Task: estimate the DFT-LDA result for ordered ScIn$_{0.5}$Ga$_{0.5}$O$_3$ in R$\bar{3}$ (R$\bar{3}$ configuration, 33% heteroatomic pairs) (remark: doubtful: it includes the strain energy of another functional's geometry).
Answer: energy relative to the R-3 order with 67% unlike pairs -11.15 meV/atom

Q: What does r²SCAN give for BaGa2GeO6 in R3 (R3 order with 67% unlike pairs)?
A: The energy relative to the R-3 order with 67% unlike pairs is 3.801 meV/atom.

Task: estimate the HSE result for TiAl$_2$BaO$_6$ in R$\bar{3}$ (R$\bar{3}$ configuration, 33% heteroatomic pairs).
Answer: energy relative to the R-3 order with 67% unlike pairs 64.38 meV/atom

Task: estimate the r²SCAN+D3(BJ) result for Ag$_2$TeCl$_6$ in R$\bar{3}$ (R3 configuration, 67% heteroatomic pairs).
Answer: energy relative to the R-3 order with 67% unlike pairs 0.000 meV/atom